Compound	Space group	System	Functional	Result
monoclinic ordered PdSi<sub>0.5</sub>Ge<sub>0.5</sub>	P2<sub>1</sub>/c	2/2 superlattice	LAK	density of states within about 0.4 eV of the Fermi energy 0.256 states/eV per atom
orthorhombic ordered Hf<sub>0.5</sub>Zr<sub>0.5</sub>VRe	Imm2	1/1 superlattice	MS2	density of states within about 0.4 eV of the Fermi energy 0.610 states/eV per atom
alpha-ThSi2-type LaSi<sub>2</sub>	-	-	PBE+D3	density of states within about 0.4 eV of the Fermi energy 0.481 states/eV per atom
trigonal MnFeCo<sub>4</sub>Ni<sub>2</sub>	P3m1	1/1 superlattice	WC	density of states within about 0.4 eV of the Fermi energy 1.159 states/eV per atom; spin polarization ratio near the Fermi energy -27.11 %; maximum site-projected spin moment 2.325 μB
tetragonal W<sub>6</sub>ReMo	P-4m2	1/1 superlattice	DFT (PBE)	density of states within about 0.4 eV of the Fermi energy 0.583 states/eV per atom
cubic NiPt<sub>2</sub>	Fm-3m	-	DFT (PBEsol)	density of states within about 0.4 eV of the Fermi energy 1.399 states/eV per atom; spin polarization ratio near the Fermi energy -32.09 %; maximum site-projected spin moment 0.884 μB
CoCu	P-3m1	-	DFT (PBEsol)	density of states within about 0.4 eV of the Fermi energy 0.650 states/eV per atom; spin polarization ratio near the Fermi energy -48.96 %; maximum site-projected spin moment 1.726 μB
hexagonal WSiC<sub>2</sub>	P6<sub>3</sub>mc	-	LAK	density of states within about 0.4 eV of the Fermi energy 0.336 states/eV per atom
trigonal CoPtNi	P3m1	-	PW91	density of states within about 0.4 eV of the Fermi energy 1.157 states/eV per atom; spin polarization ratio near the Fermi energy -66.42 %; maximum site-projected spin moment 1.818 μB
CoPdNi2Ge2Si2	Pmm2	1 + 1 superlattice	DFT (PBEsol)	density of states within about 0.4 eV of the Fermi energy 0.269 states/eV per atom
tetragonal ordered VTa<sub>0.5</sub>Nb<sub>0.5</sub>O<sub>4</sub>	P-4m2	2/2 superlattice	r2SCAN meta-GGA	density of states within about 0.4 eV of the Fermi energy 0.273 states/eV per atom; spin polarization ratio near the Fermi energy 87.14 %; maximum site-projected spin moment 1.860 μB
Mg2CdAsP	P-4m2	2 + 2 superlattice	PBE+D3	density of states within about 0.4 eV of the Fermi energy 0.138 states/eV per atom
tetragonal AlAg	P4/mmm	1/1 superlattice	r2SCAN+rVV10	density of states within about 0.4 eV of the Fermi energy 0.336 states/eV per atom; orientationally averaged unscreened plasma frequency 8.161 eV; bare in-plane plasma frequency ω<sub>p</sub>,ab 8.142 eV; Drude ħω_p (c-axis component) 8.200 eV; ρ × λ (directional average) 8.710 10⁻¹⁶ Ω m²; ρλ perpendicular to the c-axis 8.631 10⁻¹⁶ Ω m²
orthorhombic YTaSiGe	Pmc2<sub>1</sub>	1/1 superlattice	r2SCAN meta-GGA	density of states within about 0.4 eV of the Fermi energy 0.312 states/eV per atom
trigonal Hf<sub>2</sub>TiCrN<sub>4</sub>	P-3m1	1/1 superlattice	DFT (PBE)	density of states within about 0.4 eV of the Fermi energy 0.388 states/eV per atom; spin polarization ratio near the Fermi energy 10.35 %; maximum site-projected spin moment 2.278 μB
trigonal TiTaNbC<sub>3</sub>	P3m1	-	DFT (PBE)	density of states within about 0.4 eV of the Fermi energy 0.313 states/eV per atom
TaVC	P3m1	-	r2SCAN meta-GGA	density of states within about 0.4 eV of the Fermi energy 0.421 states/eV per atom
tetragonal Cu<sub>3</sub>TeSe	P4mm	1/1 superlattice	DFT (PBEsol)	density of states within about 0.4 eV of the Fermi energy 0.397 states/eV per atom
TiN	P63/mmc	-	DFT-LDA	density of states within about 0.4 eV of the Fermi energy 0.386 states/eV per atom
orthorhombic ScVAl<sub>2</sub>Sb<sub>2</sub>	F222	-	r2SCAN meta-GGA	density of states within about 0.4 eV of the Fermi energy 0.545 states/eV per atom
monoclinic HfZrCN	Pm	2/2 superlattice	r2SCAN meta-GGA	density of states within about 0.4 eV of the Fermi energy 0.234 states/eV per atom
orthorhombic SnMoNi<sub>6</sub>	Pmm2	1/1 superlattice	DFT-LDA	density of states within about 0.4 eV of the Fermi energy 0.806 states/eV per atom
NbWS2Se2	Pm	-	r2SCAN meta-GGA	density of states within about 0.4 eV of the Fermi energy 0.405 states/eV per atom
cubic Li<sub>2</sub>AgBi	F-43m	-	DFT (PBE)	density of states within about 0.4 eV of the Fermi energy 0.099 states/eV per atom